r2SCAN, from the optical spectrum gives MnSb7 (space group #166) a plasma energy of the free electrons of 5.74 eV. G0W0 from r2SCAN gives As5Te4 (space group P-3m1) (start: r²SCAN) a lifetime of electrons at 2 eV by G0W0 of 9.0 fs, an inelastic mean free path of electrons at 2 eV by G0W0 of 8.4 nm, a lifetime of holes at 2 eV by G0W0 of 11.3 fs, an inelastic mean free path of holes at 2 eV by G0W0 of 9.7 nm and an inelastic mean free path of electrons at 5 eV by G0W0 of 1.5 nm. DFT-r2SCAN gives Zn2TeS(110) surface (space group #33) a surface energy of 0.33 J/m2. DFT-r2SCAN predicts that In3AgCu2Mg8 (space group #65) has a volume of 20.6 Å³/atom. r2SCAN+U predicts that Ti3Cu6Li2GeO12 (space group #2) has an electronic permittivity of 5.98, a lowest optical vibration at Γ of 54 cm⁻¹, a highest vibration at Γ, with the longitudinal shift of 779 cm⁻¹, a static birefringence of 1.66 and a lowest polar vibration of 126 cm⁻¹. Boltzmann equation in the hybrid HSE06 predicts that CoBe2CuO4 (space group #164) (temperature: 300) has a mean lattice thermal conductivity at 300 K by the Boltzmann equation in HSE06 of 126.45 W/(m K), a lattice thermal conductivity in its worst direction at 300 K by the Boltzmann equation in HSE06 of 62.68 W/(m K), a ratio of the best direction's lattice thermal conductivity to the worst's at 300 K by the Boltzmann equation in HSE06 of 2.53, a mean width of the phonons, as a share of their frequency, at 300 K by the Boltzmann equation in HSE06 of 0.31 % and a share of the lattice thermal conductivity that is tunnelling between modes at 300 K by the Boltzmann equation in HSE06 of 0.15 %. DFT-r2SCAN predicts that GeSeS (space group P21/c) has a volume of 29.0 Å³/atom. DFT-PBEsol predicts that YCu2 (space group Imma) has a phonon-limited resistivity at 300 K along the best direction of 19.63 μΩ cm, a ratio of the highest to the lowest resistivity by direction of 1.71, a phonon-limited resistivity at 77 K by Ziman's formula of 4.88 μΩ cm, a rise of the phonon-limited resistivity with temperature at 300 K of 0.350 % per K, a Drude lifetime of the electrons at 300 K of 10.4 fs and a plasma energy in PBEsol of 4.26 eV. r2SCAN+rVV10 predicts that Cs3InBiAs (space group Ima2) has a shear modulus of 6 GPa and a Young's modulus of 16 GPa. DFT-r2SCAN predicts that InAu2Ag3 (space group #164) has a calculated band gap of 0.00 eV. r2SCAN+rVV10 gives BiNd2O2 (space group #139) a volume of 22.1 Å³/atom. DFT-HSE06 gives Co2TeO6 (space group #136) a calculated least direct gap of 2.94 eV and a calculated band gap with spin-orbit coupling of 2.93 eV. DFT-r2SCAN gives GaPdHo(210) surface (space group #62) a work function of 3.64 eV. DFT-r2SCAN predicts that PuCsO4 (space group #14) has a largest atomic moment of 0.97 μB, a magnetisation of 0.00 T and a lead of parallel spins over the best other order of -9 meV per magnetic atom. DFT-r2SCAN predicts that W5Nb4La4O27 (space group #165) (wavelength: 633, thickness: 10) has a contrast of the reflectance between polarisations at 633 nm of 4 points, a mean absorption of a small sphere in water from 400 to 700 nm of 19.4 μm² per μm³, a mean absorption of a small sphere in water from 700 to 1350 nm of 37.3 μm² per μm³ and a mean ε2 of the transitions between bands from 800 to 2500 nm of 4.4. DFT-PBEsol predicts that Ga4In8Bi4O21 (space group #8) (wavelength: 633, thickness: 10) has a least plasma energy over polarisations of 0.17 eV, a ratio of the second-greatest to the greatest of the three principal plasma energies of 1, a width of the clear window above the lowest plasmon of 0.19 eV, a reflectance at 633 nm of 11 %, a plasmonic quality −ε1/ε2 at 633 nm of 0.00 and a lightness L* of 51. DFT-PBEsol gives Cu3Mn (space group #123) a phonon-limited resistivity at 300 K along the best direction of 17.85 μΩ cm, a size of the mean spin polarisation of a current that phonons alone scatter of 0.00 % and a largest spin polarisation along any direction of a current that phonons alone scatter of 0.00 %. DFT-r2SCAN predicts that D019 PtCo3 has a shear modulus of 97 GPa and a Young's modulus of 255 GPa. DFT-r2SCAN predicts that Ra3SiO (space group #62) has a static dielectric constant of 34.5. phonons alone in r2SCAN, at 300 K predicts that Nb3Ga2 (space group P4/mbm) (spin-orbit: if heavy) has a phonon-limited resistivity at 300 K of 18.74 μΩ cm and a mean free path of electrons at 300 K in r2SCAN, with any correction for spin-orbit coupling of 10.2 nm. r2SCAN+rVV10 gives V2O5 (space group C2) a formation energy of -2.46 eV/atom. In experiments on V2O5 (Pmmn), the formation enthalpy is -1551.3 kJ/mol (298 K). DFT-HSE06 gives Sr2SiO4 (space group P21/c) a calculated least direct gap of 6.25 eV. G0W0 from r2SCAN gives Sb3Te2 (space group R-3m) a lifetime of electrons at 2 eV by G0W0 of 12.3 fs, an inelastic mean free path of electrons at 2 eV by G0W0 of 12.5 nm, an inelastic mean free path of electrons at 5 eV by G0W0 of 2.1 nm, a lifetime of holes at 2 eV by G0W0 of 5.6 fs and an inelastic mean free path of holes at 2 eV by G0W0 of 5.0 nm. DFT-PBEsol predicts that Ir2Zr2GeTe(001) surface (space group #115) (remark: may be polar) has a surface energy of 1.86 J/m2.